Simulation summary

- CaMgC3 (Pmn21): vdW-DF-cx (remark: doubtful: it includes the strain energy of another functional's geometry) energy of mixing from Mg2C3 and Ca2C3 in the Pnnm structure 10.08 meV/atom